Simulation summary

r2SCAN+rVV10 run on Sr3Zn2Bi4 in C2/m finished: interband ε2 (0.5 eV) = 27, interband ε2 (0.75 eV) = 24, interband ε2 (1 eV) = 16, interband ε2 (1.25 eV) = 11, interband ε2 (1.5 eV) = 11, interband ε2 (2 eV) = 12
DFT (r2SCAN) run on Pb2(CO3)Cl2 in P4/mbm finished: hole mass (in the ab plane) = 2.5 m_e, hole mass (along c) = 0.52 m_e
DFT (r2SCAN) run on Sc4ZrNi5 in P4/mmm finished: calculated band gap = 0.00 eV
DFT (r2SCAN) run on Hf4AlGe in I422 finished: mean Bader charge (Hf) = 0.74 e, mean Bader charge (Al) = -0.78 e, mean Bader charge (Ge) = -2.17 e